{"formula": "Sr2Au3Zn4Al", "sg": "C222", "case": "substitutional silver impurity at the gold site (5-fold site), 1 in 9", "xc": "HSE06", "remark": "doubtful: the cells may differ in a second way, such as a distortion that only some of them made, so their differences needn't come from the stated change", "DOS within ~0.4 eV of E_F [states/eV per atom]": 0.382}
{"formula": "ZrSn2PtSe8", "sg": "C2", "xc": "LDA", "calculated E_g (direct) [eV]": 0.448}
{"formula": "SbGaS2Te", "sg": "Cc", "case": "substitutional bismuth impurity at the tellurium site, 1 in 6", "xc": "LDA", "remark": "doubtful", "calculated widest gap in the density of states around E_F [eV]": 0.592}
{"formula": "Fr3As", "sg": "P6_3/mmc", "case": "neutral arsenic interstitial, 24-atom cell", "xc": "PBEsol", "DOS within ~0.4 eV of E_F [states/eV per atom]": 1.036}